[r²SCAN+U] Ba2MnPoO6 in Fm-3m, No. 225: net spin moment = 0.0 μB/atom
[DFT-r2SCAN] CaCoGa3 in Pnma: net spin moment = 0.0 μB/atom